According to r2SCAN meta-GGA, Mg7Ga2Al2 [#12] has an E_f of -0.02 eV/atom. According to r2SCAN meta-GGA, Ti3Pd2In2 [R-3m] has an E_f of -0.45 eV/atom. At the r2SCAN meta-GGA level, Ti6RhAu [#200] shows an E_f of -0.41 eV/atom. At the r2SCAN meta-GGA level, ScMg2Pt9 [P4/mmm] shows an E_f of -0.79 eV/atom. According to r²SCAN+rVV10, K2Y2ZrS6 [#12] has an E_f of -2.10 eV/atom. According to r2SCAN meta-GGA, Na5LiCl6 [C2/m] has an E_f of -2.08 eV/atom. According to r2SCAN meta-GGA, Hf3NbMn8 [#156] has an E_f of -0.16 eV/atom. At the r²SCAN+rVV10 level, Ca3Pd4Bi8 [#55] shows an E_f of -0.56 eV/atom. According to r2SCAN meta-GGA, SrMgZn2 [#194] has an E_f of -0.17 eV/atom. At the r2SCAN meta-GGA level, WPt12Sn3 [#123] shows an E_f of -0.32 eV/atom. According to r2SCAN meta-GGA, KNa2ThF8 [#119] has an E_f of -3.31 eV/atom. According to r2SCAN meta-GGA, Ba2AlUS6 [Fm-3m] has an E_f of -1.90 eV/atom. According to r2SCAN meta-GGA, VWP2 [P-3m1] has an E_f of -0.67 eV/atom. According to r2SCAN meta-GGA, Sc3PdCu2In3 [#189] has an E_f of -0.55 eV/atom. According to r²SCAN+rVV10, Cs2CaEuBi2 [#115] has an E_f of -0.89 eV/atom. At the r2SCAN meta-GGA level, Tb3Ag3Ga8 [#71] shows an E_f of -0.52 eV/atom. At the r2SCAN meta-GGA level, HgZn(SeCN)4 [I-4] shows an E_f of 0.18 eV/atom. At the r²SCAN+rVV10 level, Cs2(N3)Br [#127] shows an E_f of -0.86 eV/atom. According to r2SCAN meta-GGA, Sc2ZrZn2 [#63] has an E_f of -0.27 eV/atom. According to r2SCAN meta-GGA, TaNiB [P21/m] has an E_f of -0.65 eV/atom. At the r²SCAN+rVV10 level, CaMgBi3 [Pbcm] shows an E_f of -0.43 eV/atom. At the r²SCAN+rVV10 level, C8H6N2S3 [#14] shows an E_f of 0.00 eV/atom. At the r²SCAN+rVV10 level, CuScGeTe3 [#63] shows an E_f of -0.54 eV/atom. At the r²SCAN+U+rVV10 level, WTeCl9 [#2] shows an E_f of -0.84 eV/atom.